Simulation summary

Compound & Symmetry & Method & Average electron effective mass [m_0] \\
\hline
AlB2P2As & C2, No. 5 & HSE06 hybrid DFT & 0.30 \\
MgHgZn2Se2S2 & Cm & r2SCAN+D4 & 0.15 \\
K2CdSnS4 & I-4, No. 82 & r2SCAN meta-GGA & 0.37 \\
ordered TaPtAl0.5In0.5 & P-4m2, No. 115 & HSE06 hybrid DFT & 0.26 \\